Computed values

cubic BAs [F-43m, No. 216] by r²SCAN → calculated Kane energy of the transition across the least direct gap 13.17 eV
Hf₈Ti₃Ta₅Al₁₂ [P6mm, No. 183] by r²SCAN → calculated band gap 0.00 eV
ZnAlNOF6 [P3] by the Bethe-Salpeter equation for an X-ray absorption spectrum (on r2SCAN's bands) → cross-section at the first peak of the N K edge by the Bethe-Salpeter equation 17.19 Mb
W3MoReC5 [Pm] by Meep, on r2SCAN → wire-grid extinction ratio at 365 nm 59.6 dB, wire-grid transmittance at 365 nm 57 %
Ca₉Hg₁₁O₂₀ [P-1, No. 2] by r2SCAN0 → volume 21.6 Å³/atom
Ba3AlN3 [P21/c], temperature: 900, bands: hse06, carriers: holes, doping: 19 by r2SCAN's bands fitted to HSE06's (with spin-orbit coupling) → band gap of the bands used, in HSE06 with spin-orbit coupling 2.14 eV
K₄BaZn₆P₆ [P312, No. 149] by r²SCAN → density-of-states mass of the electrons 1.38 mₑ, density-of-states mass of the holes 1.30 mₑ, electrons' least distance to the next band, among the states near their edge 0.63 eV, electron mass in the lightest direction 0.51 mₑ, electron mass in the heaviest direction 0.79 mₑ, distance from the electrons' edge to the other spin's 0.00 eV
BeAlB [F-43m] by HSE06 with spin-orbit coupling where it matters, at 300 K → density-of-states mass of the holes in HSE06 1.26 mₑ